[ωB97X-D3(BJ)] gaseous SiF3(acac), name: (acetylacetonato)trifluorosilane: minimum F-Si-O angle = 84 °, largest F–Si–O bond angle = 180 °, θ_O-Si-O = 89 °